Calculated properties

neutral Fe atom interacting with a neutral I atom in vacuum, head-on approach along the lowest potential curve found, at the stated c.m. energy / scalar-relativistic r²SCAN (remark: not checked against measurements) / distance of closest approach at 1000 eV: 0.621 Å / distance of closest approach at 3000 eV: 0.4459 Å
an isolated pair of neutral H and Li atoms, lowest electronic state found, head-on collision, by centre-of-mass energy / scalar-relativistic CCSD(T) (remark: not checked against measurements) / distance of closest approach at 1 eV: 0.933 Å / distance of closest approach at 3 eV: 0.832 Å / distance of closest approach at 10 eV: 0.633 Å / distance of closest approach at 100 eV: 0.1926 Å / distance of closest approach at 300 eV: 0.0944 Å
neutral K atom interacting with a neutral Br atom in vacuum, head-on approach along the lowest potential curve found, at the stated c.m. energy / scalar-relativistic CCSD(T) (remark: not checked against measurements) / distance of closest approach at 1000 eV: 0.537 Å
an isolated pair of neutral Co and Hf atoms, lowest electronic state found, head-on collision, by centre-of-mass energy / scalar-relativistic CCSD(T) (remark: not checked against measurements; lacks spin-orbit coupling, which matters here; less sure, as one determinant describes the pair poorly) / distance of closest approach at 1 eV: 1.603 Å / distance of closest approach at 30 eV: 1.248 Å / distance of closest approach at 100 eV: 1.036 Å
neutral P atom interacting with a neutral Rh atom in vacuum, head-on approach along the lowest potential curve found, at the stated c.m. energy / scalar-relativistic ωB97M-V (remark: not checked against measurements) / distance of closest approach at 1 eV: 1.592 Å / distance of closest approach at 3 eV: 1.532 Å / distance of closest approach at 10 eV: 1.403 Å / distance of closest approach at 30 eV: 1.226 Å / distance of closest approach at 100 eV: 0.996 Å / distance of closest approach at 300 eV: 0.777 Å
neutral C atom interacting with a neutral Zn atom in vacuum, head-on approach along the lowest potential curve found, at the stated c.m. energy / scalar-relativistic ωB97M-V (remark: not checked against measurements) / distance of closest approach at 1 eV: 1.524 Å / distance of closest approach at 3 eV: 1.407 Å / distance of closest approach at 10 eV: 1.209 Å / distance of closest approach at 30 eV: 0.981 Å / distance of closest approach at 100 eV: 0.726 Å / distance of closest approach at 300 eV: 0.535 Å
neutral Mo atom interacting with a neutral Bi atom in vacuum, head-on approach along the lowest potential curve found, at the stated c.m. energy / scalar-relativistic MP2 (remark: not checked against measurements) / distance of closest approach at 300 eV: 1.002 Å / distance of closest approach at 1000 eV: 0.749 Å / distance of closest approach at 3000 eV: 0.547 Å
neutral Se atom interacting with a neutral Ru atom in vacuum, head-on approach along the lowest potential curve found, at the stated c.m. energy / scalar-relativistic PBE0 (remark: not checked against measurements) / distance of closest approach at 1000 eV: 0.632 Å / distance of closest approach at 3000 eV: 0.457 Å
an isolated pair of neutral B and Zn atoms, lowest electronic state found, head-on collision, by centre-of-mass energy / scalar-relativistic ωB97M-V (remark: not checked against measurements) / distance of closest approach at 1 eV: 1.689 Å / distance of closest approach at 3 eV: 1.506 Å / distance of closest approach at 10 eV: 1.229 Å / distance of closest approach at 30 eV: 0.965 Å / distance of closest approach at 100 eV: 0.706 Å / distance of closest approach at 300 eV: 0.517 Å
neutral Ar atom interacting with a neutral Ni atom in vacuum, head-on approach along the lowest potential curve found, at the stated c.m. energy / scalar-relativistic ωB97M-V (remark: not checked against measurements) / distance of closest approach at 1000 eV: 0.4946 Å / distance of closest approach at 3000 eV: 0.3299 Å
neutral F atom interacting with a neutral Co atom in vacuum, head-on approach along the lowest potential curve found, at the stated c.m. energy / scalar-relativistic CCSD(T) (remark: not checked against measurements) / distance of closest approach at 1 eV: 1.310 Å / distance of closest approach at 3 eV: 1.260 Å / distance of closest approach at 10 eV: 1.149 Å / distance of closest approach at 30 eV: 0.989 Å / distance of closest approach at 100 eV: 0.764 Å / distance of closest approach at 300 eV: 0.567 Å
neutral Te atom interacting with a neutral Tl atom in vacuum, head-on approach along the lowest potential curve found, at the stated c.m. energy / scalar-relativistic Hartree-Fock (remark: not checked against measurements) / distance of closest approach at 300 eV: 1.048 Å / distance of closest approach at 1000 eV: 0.784 Å / distance of closest approach at 3000 eV: 0.575 Å